DFT results

We ran SevenNet-0 (machine-learned potential) on Co4Se5S3 [R3] and found that its cell volume per atom is 15.6 Å^3/atom.

We ran PBEsol on a neutral Ba vacancy (site 2 of 2) in Ba6PtS5 [C2/m] (36-atom cell) and found that its net μ$_{spin}$ per cell is 1.995 μ_B and its largest local spin magnetic moment μ$_{spin}$ is 0.251 μ_B.

We ran PET-OMAD-S (machine-learned potential) on orthorhombic ordered SrSe$_{0.25}$Te$_{0.75}$ [Cmmm] and found that its bulk modulus K is 38 GPa.

When SrZrCu10 [Pmmm] is calculated with r²SCAN+SOC, the electronic DOS in a window of about ±0.4 eV centered on the Fermi energy is 0.521 states/eV per atom.